MoSe4Sn, ultrathin sheet by PBEsol => average nearest-neighbor distance 2.554 Å, separation of the outermost nuclei along the surface normal 3.125 Å, lattice parameter along the a axis 3.448 Å, b-axis lattice constant 6.810 Å, avg. NN distance at the Mo site (6 neighbors) 2.532 Å
rhombohedral GeRu5Si4 (No. 166), applied [1-100]–[11-20] shear of +1.2% by r2SCAN => average nearest-neighbor distance 2.508 Å, shortest Ge–neighbor distance in the first coordination shell 2.546 Å, longest Ge–X distance (X = first-shell neighbor) 2.588 Å
tetragonal N3W4 (No. 139), using the Nb4N3 cell parameters by PBEsol => average nearest-neighbor distance 2.163 Å, mean first-shell distance at the W site 2.196 Å
rhombohedral Ge2N4Si (No. 160), under biaxial strain of +1.5% in the (0001) plane, other dimensions fixed by PBE => average nearest-neighbor distance 1.900 Å, shortest Si–neighbor distance in the first coordination shell 1.805 Å, longest Si–X distance (X = first-shell neighbor) 1.975 Å
orthorhombic BiCl4I4Sb (No. 47), using the SbNbCl4I4 cell parameters by PBE+D3(BJ) => average nearest-neighbor distance 2.715 Å, avg. NN distance at the Bi site (2 neighbors) 2.626 Å
NbW3S7Se (Pm), +2% uniaxial strain along [100], other dimensions held by PBE+D3(BJ) => average nearest-neighbor distance 2.428 Å, shortest Se–neighbor distance in the first coordination shell 2.536 Å, longest Se–X distance (X = first-shell neighbor) 2.553 Å
Hf2ZrVSe8 (P-3m1), +2% biaxial strain in the (0001) plane, other dimensions held by PBE+D3(BJ) => average nearest-neighbor distance 2.647 Å, shortest Se–neighbor distance in the first coordination shell 2.560 Å, longest Se–X distance (X = first-shell neighbor) 2.683 Å
anduoite (As2Ru), +1.5% axial strain along [010] at fixed cross-section by PBEsol => average nearest-neighbor distance 2.461 Å, shortest Ru–neighbor distance in the first coordination shell 2.461 Å, longest Ru–X distance (X = first-shell neighbor) 2.476 Å
tetragonal O6ScSr2Ta (No. 123), using the Sr2AlTaO6 cell parameters by PBEsol => average nearest-neighbor distance 2.074 Å, avg. NN distance at the Sc site (6 neighbors) 1.979 Å
orthorhombic Ge3Pd3TaTi2 (No. 38), under biaxial strain of +3% in the (100) plane, other dimensions fixed by r2SCAN => average nearest-neighbor distance 2.608 Å, shortest Pd–neighbor distance in the first coordination shell 2.508 Å, longest Pd–X distance (X = first-shell neighbor) 3.147 Å
rhombohedral Cd3Se5Zn2 (No. 160), under biaxial strain of +1.5% in the (11-20) plane, other dimensions fixed by r2SCAN => average nearest-neighbor distance 2.568 Å, shortest Se–neighbor distance in the first coordination shell 2.471 Å, longest Se–X distance (X = first-shell neighbor) 2.681 Å
GeWTe3, sheet, on the lattice of GeCrTe3 by PBEsol => average nearest-neighbor distance 2.566 Å, separation of the outermost nuclei along the surface normal 3.516 Å, avg. NN distance at the W site (6 neighbors) 2.780 Å